Simulation summary

At the DFT-HSE06 level, Sn5C4O in R-3m shows a theoretical band gap E$_g$ of 0.00 eV. According to DFT-r2SCAN, Mg$_2$SnSiN$_4$ in I$\bar{4}$2m (at 1.5 GPa) has a volume of 11.9 A^3/atom. According to DFT-r2SCAN, NbPdSi in Pnma (-2.4% equibiaxial strain in (010)) has a strain energy per atom of 13.72 meV atom⁻¹ and a mean biaxial stress (tension positive) of -6.385 GPa. According to N12, PtAg3Au3In5 in P3m1 has a volume of 21.5 A^3/atom. According to DFT-r2SCAN, LaInS$_2$ in R$\bar{3}$m (-1.5% equibiaxial strain in (0001)) has a m$_e$* of 1.35 m₀. According to PET-MAD-S 1.6 (machine-learned potential), MgSc4Al5 in P4/mmm has a volume of 19.3 A^3/atom. At the DFT-r2SCAN level, LaBi$_2$O$_4$Cl in P4/mmm (+0.5% equibiaxial strain in (001)) shows an ε$_⊥$ (normal to the (001) plane) of -0.344 %. At the BLYP level, HgMg2SeTe2 in C222 shows a m$_e$* of 0.08 m₀. According to PET-OMAD-S (machine-learned potential), Pb$_2$CdSnTe$_4$ in R3m has a volume of 31.1 A^3/atom. At the DFT-HSE06 level, MgMnMo$_2$O$_8$ in P2 shows a volume of 11.2 A^3/atom. At the DFT-HSE06 level, Y$_4$Sb$_3$Te in Pmm2 (remark: doubtful: it includes the strain energy of another functional's geometry) shows an E$_f$ of -1.42 eV atom⁻¹. According to AM05, PbCdSSe in R$\bar{3}$m (remark: doubtful: it includes the strain energy of another functional's geometry) has an E$_f$ of -0.54 eV atom⁻¹. At the DFT-PBEsol level, AuIn in Pnma (+3.6% strain along the [100] axis, no transverse cell relaxation) shows a density of states N(E) averaged over approximately E$_F$ ± 0.2 eV of 0.314 states/eV per atom and a uniaxial stress (+ tensile, − compressive) of 3.542 GPa. At the sX-LDA level, LiTaRhTl in F$\bar{4}$3m shows a theoretical E$_g$^dir of 1.430 eV and a harmonic mean of the directional hole effective masses of 0.447 m₀. According to PET-OMat-S (machine-learned potential), Ni$_4$In in Imma has an E$_f$ of 0.00 eV atom⁻¹. According to DFT-PBEsol, Ag3HfF7 in Cm (-1.2% uniaxial strain along [100]) has a volume of 14.5 A^3/atom. According to PET-MAD-S 1.6 (machine-learned potential), Cd$_6$TiO$_8$ in Fm$\bar{3}$m (at 6 GPa) has a volume of 12.8 A^3/atom. At the DFT-PBEsol level, Ba$_2$MgSeO$_6$ in Fm$\bar{3}$m shows a median photon energy hν for optical transitions of 9.008 eV. According to r2SCAN+SOC, BiVCl$_6$ in R$\bar{3}$ has a net spin moment of 0.25 μ_B/atom. According to DFT-PBEsol, LaY4AlO9 in Cm has a m$_e$* of 0.77 m₀. According to HSEsol, Au$_2$CoSn in Fm$\bar{3}$m (remark: not the ground state; doubtful) has a net spin moment of 0.54 μ_B/atom. At the DFT-PBEsol level, DyTi$_2$InGa$_3$ in Fmm2 ([001]–[010] shear strain: +1.8%) shows an average nearest-neighbour interatomic distance of 2.727 angstrom, a shortest Ti–neighbor distance in the first coordination shell of 2.713 angstrom and a longest Ti bond length in the first coordination shell of 2.866 angstrom. According to MACE-MPA-0 (machine-learned potential), Cd$_3$Hg$_2$ZnS$_6$ in P3m1 has a compression modulus of 51 GPa. At the DFT-r2SCAN level, TaWO$_5$ in C2/c shows a volume of 12.1 A^3/atom.